First-principles data

## V2AgCu in P4mm
PET-MAD-S 1.6 (machine-learned potential) results
remark: without LO-TO splitting
maximum zone-center phonon frequency (no LO-TO splitting): 307 cm^-1